Formula	Symmetry	System	Theory	DOS within ~0.4 eV of EF [states/eV per atom]	Spin polarization ratio near the Fermi energy [%]	Total magnetization of the cell [Bohr magnetons]	Maximum local spin moment [Bohr magnetons]
Co-Pd-Ni compound Co5Pd2Ni	R3m	Cu_Co (site 4 of 5), 5% Cu	GGA-PBEsol	1.109	-66.34	37.59	1.803